First-principles data

gaseous Zr(MeCp)2, name: bis(methylcyclopentadienyl)zirconium by binary-encounter-Bethe (BEB) theory on Hartree-Fock orbitals with an ωB97M-V threshold (remark: not checked against measurements; Hartree-Fock's electronic state may differ from DFT's) → rate coefficient for ionization by electron impact (Maxwell–Boltzmann distribution, k_BT_e = 2 eV) 4e-15 m³/s, rate coefficient for ionization by electron impact (Maxwell–Boltzmann distribution, k_BT_e = 3 eV) 1.7e-14 m³/s, rate coefficient for ionization by electron impact (Maxwell–Boltzmann distribution, k_BT_e = 5 eV) 6.9e-14 m³/s, rate coefficient for ionization by electron impact (Maxwell–Boltzmann distribution, k_BT_e = 10 eV) 2.7e-13 m³/s
gaseous ClO, name: chlorine monoxide by binary-encounter-Bethe (BEB) theory on Hartree-Fock orbitals with an ωB97M-V threshold (remark: not checked against measurements) → rate coefficient for ionization by electron impact (Maxwell–Boltzmann distribution, k_BT_e = 2 eV) 4.8e-17 m³/s, rate coefficient for ionization by electron impact (Maxwell–Boltzmann distribution, k_BT_e = 3 eV) 5e-16 m³/s, rate coefficient for ionization by electron impact (Maxwell–Boltzmann distribution, k_BT_e = 5 eV) 4e-15 m³/s, rate coefficient for ionization by electron impact (Maxwell–Boltzmann distribution, k_BT_e = 10 eV) 2.4e-14 m³/s
gaseous GaMeI, name: iodo(methyl)gallium by binary-encounter-Bethe (BEB) theory on Hartree-Fock orbitals with an ωB97M-V threshold (remark: not checked against measurements) → rate coefficient for ionization by electron impact (Maxwell–Boltzmann distribution, k_BT_e = 2 eV) 7.6e-16 m³/s, rate coefficient for ionization by electron impact (Maxwell–Boltzmann distribution, k_BT_e = 3 eV) 4.8e-15 m³/s, rate coefficient for ionization by electron impact (Maxwell–Boltzmann distribution, k_BT_e = 5 eV) 2.4e-14 m³/s, rate coefficient for ionization by electron impact (Maxwell–Boltzmann distribution, k_BT_e = 10 eV) 1e-13 m³/s
gaseous SbO2Br, name: bromodioxoantimony by binary-encounter-Bethe (BEB) theory on Hartree-Fock orbitals with an ωB97M-V threshold (remark: not checked against measurements) → rate coefficient for ionization by electron impact (Maxwell–Boltzmann distribution, k_BT_e = 2 eV) 1.3e-16 m³/s, rate coefficient for ionization by electron impact (Maxwell–Boltzmann distribution, k_BT_e = 3 eV) 1.4e-15 m³/s, rate coefficient for ionization by electron impact (Maxwell–Boltzmann distribution, k_BT_e = 5 eV) 1.1e-14 m³/s, rate coefficient for ionization by electron impact (Maxwell–Boltzmann distribution, k_BT_e = 10 eV) 6.1e-14 m³/s
gaseous InH(NEt2), name: (diethylamido)hydridoindium by binary-encounter-Bethe (BEB) theory on Hartree-Fock orbitals with an ωB97M-V threshold (remark: not checked against measurements) → rate coefficient for ionization by electron impact (Maxwell–Boltzmann distribution, k_BT_e = 2 eV) 8e-16 m³/s, rate coefficient for ionization by electron impact (Maxwell–Boltzmann distribution, k_BT_e = 3 eV) 4.8e-15 m³/s, rate coefficient for ionization by electron impact (Maxwell–Boltzmann distribution, k_BT_e = 5 eV) 2.6e-14 m³/s, rate coefficient for ionization by electron impact (Maxwell–Boltzmann distribution, k_BT_e = 10 eV) 1.3e-13 m³/s
gaseous CrO2HEt, name: ethylhydridodioxochromium by binary-encounter-Bethe (BEB) theory on Hartree-Fock orbitals with an ωB97M-V threshold (remark: not checked against measurements; its ionization threshold is unsure; Hartree-Fock's electronic state may differ from DFT's) → rate coefficient for ionization by electron impact (Maxwell–Boltzmann distribution, k_BT_e = 2 eV) 1.1e-16 m³/s, rate coefficient for ionization by electron impact (Maxwell–Boltzmann distribution, k_BT_e = 3 eV) 1.2e-15 m³/s, rate coefficient for ionization by electron impact (Maxwell–Boltzmann distribution, k_BT_e = 5 eV) 9.6e-15 m³/s, rate coefficient for ionization by electron impact (Maxwell–Boltzmann distribution, k_BT_e = 10 eV) 6e-14 m³/s
gaseous NbOCl2, name: dichlorooxoniobium by binary-encounter-Bethe (BEB) theory on Hartree-Fock orbitals with an ωB97M-V threshold (remark: not checked against measurements; Hartree-Fock's electronic state may differ from DFT's) → rate coefficient for ionization by electron impact (Maxwell–Boltzmann distribution, k_BT_e = 2 eV) 1.8e-16 m³/s, rate coefficient for ionization by electron impact (Maxwell–Boltzmann distribution, k_BT_e = 3 eV) 1.7e-15 m³/s, rate coefficient for ionization by electron impact (Maxwell–Boltzmann distribution, k_BT_e = 5 eV) 1.3e-14 m³/s, rate coefficient for ionization by electron impact (Maxwell–Boltzmann distribution, k_BT_e = 10 eV) 7.1e-14 m³/s
gaseous AlCl3(SMe2), name: trichloro(dimethyl sulfide)aluminium by binary-encounter-Bethe (BEB) theory on Hartree-Fock orbitals with an ωB97M-V threshold (remark: not checked against measurements) → rate coefficient for ionization by electron impact (Maxwell–Boltzmann distribution, k_BT_e = 2 eV) 3.2e-16 m³/s, rate coefficient for ionization by electron impact (Maxwell–Boltzmann distribution, k_BT_e = 3 eV) 3.2e-15 m³/s, rate coefficient for ionization by electron impact (Maxwell–Boltzmann distribution, k_BT_e = 5 eV) 2.4e-14 m³/s, rate coefficient for ionization by electron impact (Maxwell–Boltzmann distribution, k_BT_e = 10 eV) 1.4e-13 m³/s
gaseous Si(OEt)2, name: diethoxosilicon by binary-encounter-Bethe (BEB) theory on Hartree-Fock orbitals with an ωB97M-V threshold (remark: not checked against measurements) → rate coefficient for ionization by electron impact (Maxwell–Boltzmann distribution, k_BT_e = 2 eV) 3.6e-16 m³/s, rate coefficient for ionization by electron impact (Maxwell–Boltzmann distribution, k_BT_e = 3 eV) 2.8e-15 m³/s, rate coefficient for ionization by electron impact (Maxwell–Boltzmann distribution, k_BT_e = 5 eV) 1.9e-14 m³/s, rate coefficient for ionization by electron impact (Maxwell–Boltzmann distribution, k_BT_e = 10 eV) 1e-13 m³/s
gaseous InMe2(NCO), name: (isocyanato)dimethylindium by binary-encounter-Bethe (BEB) theory on Hartree-Fock orbitals with an ωB97M-V threshold (remark: not checked against measurements) → rate coefficient for ionization by electron impact (Maxwell–Boltzmann distribution, k_BT_e = 2 eV) 2.5e-16 m³/s, rate coefficient for ionization by electron impact (Maxwell–Boltzmann distribution, k_BT_e = 3 eV) 2.1e-15 m³/s, rate coefficient for ionization by electron impact (Maxwell–Boltzmann distribution, k_BT_e = 5 eV) 1.5e-14 m³/s, rate coefficient for ionization by electron impact (Maxwell–Boltzmann distribution, k_BT_e = 10 eV) 8.4e-14 m³/s
gaseous Mo(CO)3(PMe3), name: tricarbonyl(trimethylphosphine)molybdenum by binary-encounter-Bethe (BEB) theory on Hartree-Fock orbitals with an ωB97M-V threshold (remark: not checked against measurements; Hartree-Fock's electronic state may differ from DFT's) → rate coefficient for ionization by electron impact (Maxwell–Boltzmann distribution, k_BT_e = 2 eV) 1.4e-15 m³/s, rate coefficient for ionization by electron impact (Maxwell–Boltzmann distribution, k_BT_e = 3 eV) 7.8e-15 m³/s, rate coefficient for ionization by electron impact (Maxwell–Boltzmann distribution, k_BT_e = 5 eV) 3.9e-14 m³/s, rate coefficient for ionization by electron impact (Maxwell–Boltzmann distribution, k_BT_e = 10 eV) 1.8e-13 m³/s
gaseous SbH2(SiH3), name: dihydrido(silyl)antimony by binary-encounter-Bethe (BEB) theory on Hartree-Fock orbitals with an ωB97M-V threshold (remark: not checked against measurements) → rate coefficient for ionization by electron impact (Maxwell–Boltzmann distribution, k_BT_e = 2 eV) 4.6e-16 m³/s, rate coefficient for ionization by electron impact (Maxwell–Boltzmann distribution, k_BT_e = 3 eV) 3.3e-15 m³/s, rate coefficient for ionization by electron impact (Maxwell–Boltzmann distribution, k_BT_e = 5 eV) 1.9e-14 m³/s, rate coefficient for ionization by electron impact (Maxwell–Boltzmann distribution, k_BT_e = 10 eV) 8.7e-14 m³/s
gaseous Ga(OEt)3, name: triethoxogallium by binary-encounter-Bethe (BEB) theory on Hartree-Fock orbitals with an ωB97M-V threshold (remark: not checked against measurements) → rate coefficient for ionization by electron impact (Maxwell–Boltzmann distribution, k_BT_e = 2 eV) 3.1e-16 m³/s, rate coefficient for ionization by electron impact (Maxwell–Boltzmann distribution, k_BT_e = 3 eV) 3e-15 m³/s, rate coefficient for ionization by electron impact (Maxwell–Boltzmann distribution, k_BT_e = 5 eV) 2.3e-14 m³/s, rate coefficient for ionization by electron impact (Maxwell–Boltzmann distribution, k_BT_e = 10 eV) 1.3e-13 m³/s
gaseous PHBr2, name: dibromophosphine by binary-encounter-Bethe (BEB) theory on Hartree-Fock orbitals with an ωB97M-V threshold (remark: not checked against measurements) → rate coefficient for ionization by electron impact (Maxwell–Boltzmann distribution, k_BT_e = 2 eV) 3.5e-16 m³/s, rate coefficient for ionization by electron impact (Maxwell–Boltzmann distribution, k_BT_e = 3 eV) 2.9e-15 m³/s, rate coefficient for ionization by electron impact (Maxwell–Boltzmann distribution, k_BT_e = 5 eV) 1.9e-14 m³/s, rate coefficient for ionization by electron impact (Maxwell–Boltzmann distribution, k_BT_e = 10 eV) 9.1e-14 m³/s
gaseous NOI, name: iodooxonitrogen by binary-encounter-Bethe (BEB) theory on Hartree-Fock orbitals with an ωB97M-V threshold (remark: not checked against measurements) → rate coefficient for ionization by electron impact (Maxwell–Boltzmann distribution, k_BT_e = 2 eV) 4.3e-16 m³/s, rate coefficient for ionization by electron impact (Maxwell–Boltzmann distribution, k_BT_e = 3 eV) 3e-15 m³/s, rate coefficient for ionization by electron impact (Maxwell–Boltzmann distribution, k_BT_e = 5 eV) 1.6e-14 m³/s, rate coefficient for ionization by electron impact (Maxwell–Boltzmann distribution, k_BT_e = 10 eV) 6.8e-14 m³/s
gaseous Si(iPr)3, name: triisopropylsilicon by binary-encounter-Bethe (BEB) theory on Hartree-Fock orbitals with an ωB97M-V threshold (remark: not checked against measurements) → rate coefficient for ionization by electron impact (Maxwell–Boltzmann distribution, k_BT_e = 2 eV) 1.1e-15 m³/s, rate coefficient for ionization by electron impact (Maxwell–Boltzmann distribution, k_BT_e = 3 eV) 6.5e-15 m³/s, rate coefficient for ionization by electron impact (Maxwell–Boltzmann distribution, k_BT_e = 5 eV) 3.8e-14 m³/s, rate coefficient for ionization by electron impact (Maxwell–Boltzmann distribution, k_BT_e = 10 eV) 1.9e-13 m³/s